V(110) on Al2O3(0001) (corundum structure) by r2SCAN+rVV10 (remark: this method failed a lab check: a work of adhesion's change between two substrates) => interfacial work of separation 2.00 J m-2, adhesion work (no more than twice the surface energy of the metal) 2.00 J m-2, contact angle (CA) 108 degrees